Simulation summary

DFT-PBEsol predicts that polar orthorhombic ZrO2 (space group 29) with a cation-site Ti fraction of 12.5% (stress-free, one quasi-random Zr28Ti4O64 cell) (remark: not checked against measurements) has an average ion-clamped dielectric constant ε∞ of 5.77.